Simulation summary

## cubic strontium titanium oxide, nickel dopant on a titanium site
DFT (r2SCAN) results
remark: this charge state isn't settled
QTAIM charge of the Ni atom with the defect in the +2 charge state: 1.55 e